PtNi4 [I4/m] by r2SCAN -> V/N 12 Å^3/atom